Computed values

EAM (force field) run on Fe6Pt4NiPd [I4/mmm] finished: VRH shear modulus G = 52.39 GPa, modulus of elasticity (Hill average) = 143.2 GPa, frequency of the highest optical mode at Γ in the computed cell = 247.9 cm⁻¹, E_mix (ref. Fe3Pt2Pd and Fe3Pt2Ni, both P4/mmm) = 8.541 meV atom⁻¹, Hill-averaged Poisson ratio = 0.366, speed of sound (longitudinal, polycrystalline) = 4.218 km s⁻¹